protolytic elimination of CH4 from SiH(CH3)3 + PH3 to form CH3SiH(CH3)PH2 in the gas phase | ωB97M-V//ωB97X-D3(BJ) | Eckart tunneling correction factor for the highest transition state at 100 °C 2.6 | Eckart tunneling correction factor for the highest transition state at 200 °C 1.7 | Eckart tunneling correction factor for the highest transition state at 300 °C 1.4 | Eckart tunneling correction factor for the highest transition state at 400 °C 1.3
protolytic elimination of CH3CHCH2 from Pt(CH2CHCH2)2 + HI to form Pt(CH2CHCH2)I in the gas phase | ωB97M-V//ωB97X-D3(BJ) | Eckart tunneling correction factor for the highest transition state at 100 °C 1 | Eckart tunneling correction factor for the highest transition state at 200 °C 1 | Eckart tunneling correction factor for the highest transition state at 300 °C 1 | Eckart tunneling correction factor for the highest transition state at 400 °C 1
protolytic elimination of HF from Hf(OH)3F + H2O to form Hf(OH)4 in the gas phase | ωB97M-V//ωB97X-D3(BJ) | Eckart tunneling correction factor for the highest transition state at 100 °C 1 | Eckart tunneling correction factor for the highest transition state at 200 °C 1 | Eckart tunneling correction factor for the highest transition state at 300 °C 1 | Eckart tunneling correction factor for the highest transition state at 400 °C 1
the gas-phase ligand exchange Hf(N(CH3)2)3Cp + AlCl3 → Hf(N(CH3)2)3Cl + AlCpCl2 | ωB97M-V//ωB97X-D3(BJ) | Eckart tunneling correction factor for the highest transition state at 100 °C 1 | Eckart tunneling correction factor for the highest transition state at 200 °C 1 | Eckart tunneling correction factor for the highest transition state at 300 °C 1 | Eckart tunneling correction factor for the highest transition state at 400 °C 1
protolytic elimination of HBr from SiBr(NH2)3 + NH3 to form Si(NH2)4 in the gas phase | ωB97M-V//ωB97X-D3(BJ) | Eckart tunneling correction factor for the highest transition state at 100 °C 1 | Eckart tunneling correction factor for the highest transition state at 200 °C 1 | Eckart tunneling correction factor for the highest transition state at 300 °C 1 | Eckart tunneling correction factor for the highest transition state at 400 °C 1
V(N(CH3)2)4 + H → V(CH3NCH2)(N(CH3)2)3 + H2 (gas-phase abstraction) | ωB97M-V//ωB97X-D3(BJ) | Eckart tunneling correction factor for the highest transition state at 100 °C 1.9 | Eckart tunneling correction factor for the highest transition state at 200 °C 1.5 | Eckart tunneling correction factor for the highest transition state at 300 °C 1.3 | Eckart tunneling correction factor for the highest transition state at 400 °C 1.2
the gas-phase protolysis Ta(CH3O)5 + N2H4 → Ta(NH2NH)(CH3O)4 + CH3OH | ωB97M-V//ωB97X-D3(BJ) | Eckart tunneling correction factor for the highest transition state at 100 °C 1 | Eckart tunneling correction factor for the highest transition state at 200 °C 1 | Eckart tunneling correction factor for the highest transition state at 300 °C 1 | Eckart tunneling correction factor for the highest transition state at 400 °C 1
protolytic elimination of CH4 from Sn(CH3)(NH2)3 + NH3 to form Sn(NH2)4 in the gas phase | ωB97M-V//ωB97X-D3(BJ) | Eckart tunneling correction factor for the highest transition state at 100 °C 6.4 | Eckart tunneling correction factor for the highest transition state at 200 °C 2.7 | Eckart tunneling correction factor for the highest transition state at 300 °C 1.9 | Eckart tunneling correction factor for the highest transition state at 400 °C 1.6